DFT results

| crystal | system | functional | remark | result |
|---|---|---|---|---|
| Cl-terminated Ge(111) (one Cl per surface Ge atom) | etch step (*Ge)3GeCl + NH3(g) → (*Ge)3Ge(NH2) + HCl(g) (NH3 replacing Cl), cell area 1.25 nm² | r2SCAN+rVV10 | other bonds change too | change in the cell's outward dipole (after the step, with any gaseous product gone, from the surface before the step) 0.15 e Å |
| uncovered GaN (10-10) crystal face | etch step (*Cl)2(*N)GaCl → the surface without it + GaCl3(g) (GaCl3 leaving; once the site has reacted with 3 Cl2), cell area 0.99 nm² | r2SCAN+rVV10 | - | change in the cell's outward dipole (after the step, with any gaseous product gone, from the surface before the step) 0.34 e Å |
| SiO2(101) surface in the α-cristobalite phase with a silanol number of 4.9 OH/nm² (single silanols) | etch step (*O)3Hf(OH) + HCl(g) → (*O)3HfCl + H2O(g) (HCl replacing OH; Hf in place of the reacting Si atom), cell area 1.63 nm² | r2SCAN+rVV10 | - | change in the cell's outward dipole (after the step, with any gaseous product gone, from the surface before the step) -0.07 e Å |
| H-terminated Si(111) (one H per surface Si atom) | etch step (*Si)GeH2(OH) + H2O(g) → *SiH + GeH2(OH)2(g) (H2O breaking the last Ge-Si back bond), cell area 1.15 nm² | r2SCAN+rVV10 | the reference surface relaxed to a lower form | change in the cell's outward dipole (at the transition state, from the surface before the step) 0.69 e Å; Hirshfeld charge of the reacting Si atom (at the transition state) -0.09 e; Hirshfeld charge of the reacting Ge atom (at the transition state) 0.45 e; Hirshfeld charge of the reacting O atom (at the transition state) -0.17 e; Hirshfeld charge of the reacting H atom (at the transition state) 0.08 e; change in the cell's outward dipole (after the step, with any gaseous product gone, from the surface before the step) 0.16 e Å |
| a-Si3N4 surface at coverages of 4.3 nm⁻² for NH2 and 4.3 nm⁻² for NH | etch step (*N)3SiF + HF(g) → (*N)2SiF2 + *NH (HF breaking the Si-N back bond, with a neighbouring group of the surface as the proton's relay), attack on the 1.74 Å bond of the Si with pre-reaction bonds to F (1.61 Å) and N (1.74, 1.74, 1.75 Å), in a cell of 1.16 nm² | r2SCAN+rVV10 | its edge-sharing tetrahedra may be unusually reactive; one patch of a glass that a learned potential made; one site of one small amorphous model; the surface is metastable, as it has a lower form | change in the cell's outward dipole (with the products adsorbed, from the surface before the step) -0.14 e Å |
| clean GaP(001)-2×4 with mixed dimers | reaction P2(g) → P2* (adsorption of a growth species), cell area 2.36 nm² | r2SCAN+rVV10 | a bond of the slab itself opens | change in the cell's outward dipole (with the molecule adsorbed, from the slab before adsorption) -0.33 e Å |
| (2×1)-reconstructed Si0.5Ge0.5(100) surface with each dimer atom terminated by one chlorine atom | etch step (*Ge)(*Si)GeCl2 + Cl2(g) → (*Ge)GeCl3 + *SiCl (Cl2 breaking the Ge-Si back bond; once the site has reacted with 1 Cl2), at the Ge that starts bonded to Cl at 2.18, Cl at 2.27, Si at 2.44 and Ge at 2.52 Å, whose 2.44 Å bond breaks, 1.22 nm² cell | r2SCAN+rVV10 | includes the strain of a crowded layer; one random arrangement of the alloy | change in the cell's outward dipole (after the step, with any gaseous product gone, from the surface before the step) -0.15 e Å |
| AlN(0001) (top-layer Al sites: 75% Al-NH2, 25% Al-NH3) | etch step *Al + *NH2 + HCl(g) → *Al-Cl + NH3(g) (HCl turning NH2 into NH3), cell area 1.00 nm² | r2SCAN+rVV10 | other bonds change too; the polar slab has an unscreened field | change in the cell's outward dipole (after the step, with any gaseous product gone, from the surface before the step) -0.32 e Å |
| otherwise hydrogen-terminated 4H-SiC(000-1) surface | reaction H(g) + SiH3* → SiH2* + H2(g) (abstraction by a radical) at a surface C atom, next to one H-capped C atom, supercell area 0.98 nm² | r2SCAN+rVV10 | - | change in the cell's outward dipole (after the step, with any gaseous product gone, from the surface before the step) -0.02 e Å |